Calculated properties

When In3AsSe6 in P-1 is calculated with r²SCAN+rVV10, the mean Bader charge on indium atoms is 1.19 e, the mean Bader charge on arsenic atoms is 0.61 e and the mean Bader charge on selenium atoms is -0.70 e.
When ScPtIn in P-62m is calculated with r2SCAN, the mean Bader charge on scandium atoms is 1.64 e, the mean Bader charge on platinum atoms is -1.79 e and the mean Bader charge on indium atoms is 0.15 e.
We ran r2SCAN on Fr2RbInF6 in Fm-3m and found that its mean Bader charge on francium atoms is 0.94 e, its mean Bader charge on rubidium atoms is 0.90 e, its mean Bader charge on indium atoms is 2.17 e and its mean Bader charge on fluorine atoms is -0.82 e.
When CsLiPbCl4 in P2_1/m is calculated with r²SCAN+rVV10, the mean Bader charge on cesium atoms is 0.88 e, the mean Bader charge on lithium atoms is 0.89 e, the mean Bader charge on lead atoms is 1.34 e and the mean Bader charge on chlorine atoms is -0.78 e.
We ran r2SCAN on La4N3S in R-3m and found that its mean Bader charge on lanthanum atoms is 1.72 e, its mean Bader charge on nitrogen atoms is -1.84 e and its mean Bader charge on sulfur atoms is -1.37 e.
We ran r2SCAN on Y6SiAs2Se3 in C2/m and found that its mean Bader charge on yttrium atoms is 1.77 e, its mean Bader charge on silicon atoms is -2.17 e, its mean Bader charge on arsenic atoms is -1.94 e and its mean Bader charge on selenium atoms is -1.52 e.
When KAgH2 in I-42d is calculated with r2SCAN, the mean Bader charge on potassium atoms is 0.79 e, the mean Bader charge on silver atoms is 0.03 e and the mean Bader charge on hydrogen atoms is -0.41 e.
We ran r2SCAN on Ni6SbSe2 in I4mm and found that its mean Bader charge on nickel atoms is 0.09 e, its mean Bader charge on antimony atoms is 0.30 e and its mean Bader charge on selenium atoms is -0.43 e.